DFT results

ILuPTl, substitutional sulfur on the iodine site in a sheet, S doping level: 25% by HSE06 hybrid DFT (remark: doubtful) => total spin magnetic moment of the cell 0.002 Bohr magnetons, largest atomic spin magnetic moment 0.000 Bohr magnetons
Ba2O6TiZr (No. 225), neutral zirconium vacancy defect, 40-atom supercell by r2SCAN meta-GGA (remark: doubtful: the moment doesn't fit the electron count, so bands are partly filled on this k-mesh) => total spin magnetic moment of the cell 3.334 Bohr magnetons, largest atomic spin magnetic moment 0.394 Bohr magnetons
antifluorite dimagnesium germanide (No. 225), substitutional indium on the germanium site, substituted fraction x = 1/8 by RPBE (remark: doubtful) => total spin magnetic moment of the cell 0.359 Bohr magnetons, largest atomic spin magnetic moment 0.055 Bohr magnetons
Ga3InSe2Te2 (No. 156), substitutional mercury on the gallium site (site 2 of 3), substituted fraction x = 1/12 by PBE+D3(BJ) (remark: doubtful: the moment doesn't fit the electron count, so bands are partly filled on this k-mesh) => total spin magnetic moment of the cell 0.522 Bohr magnetons, largest atomic spin magnetic moment 0.018 Bohr magnetons